First-principles data

- InGaZnO₄ (amorphous, quench rate = 270 K/ps), O atom (bonded to 1 In, 1 Ga and 2 Zn; 3.57 Å from the defect) at interstitial H (charge -1; as a hydroxyl; nearest metals Ga at 2.3 Å, Ga at 2.3 Å, Zn at 2.4 Å, Zn at 2.5 Å and In at 3.2 Å): r2SCAN meta-GGA (remark: not checked against measurements; a learned potential made the glass; metals trap two of the electrons, and in HSE06 such forms are almost never as stable as charge +1; includes a lasting rearrangement of the glass; without the cell's charged background, about 0.2 eV higher per unit of positive charge; with the core hole its sign may differ) O 1s XPS binding energy shift (initial-state approximation) referenced to the mean of all O sites in the defect-free film 0.06 eV, defect-induced initial-state shift in the O 1s binding energy of the same atom 0.11 eV